Simulation summary

| compound | system | theory | remark | zinc-67 quadrupolar coupling C_Q [MHz] |
|---|---|---|---|---|
| amorphous InGaZnO4 | Zn atom (bonded to 3 O; 3.51 Å from the defect) at an O vacancy (charge 0; the missing O was bonded to 2 In and 1 Zn; nearest metals Zn at 1.7 Å, In at 1.8 Å, In at 2.2 Å, Zn at 2.7 Å and Zn at 3.1 Å) | LAK on r2SCAN geometries | such values missed their lab check; a learned potential made the glass | 53.3 |